We ran LAK on r2SCAN geometries on an O vacancy holding one H (charge 0; with one electron trapped on metals) in glassy InGaZnO₄ (remark: not checked against measurements; a learned potential made the glass; such forms are almost never the stable ones; most sites may ionize in a larger cell; some sites aren't minima in HSE06; some sites ionize in HSE06) and found that its average overall EPR linewidth (standard deviation) from In, Ga and H hyperfine interactions for 16 sites is 407.8 mT, its lowest root-mean-square width of the overall ESR hyperfine envelope from In, Ga and H nuclei among 16 sites is 37.0 mT, its square root of the second central moment of the full In, Ga and H EPR hyperfine pattern, maximum over 16 sites is 824.8 mT and its 1σ spread over 16 sites in the rms width of the full EPR spectrum due to In, Ga and H hyperfine splittings is 272.3 mT.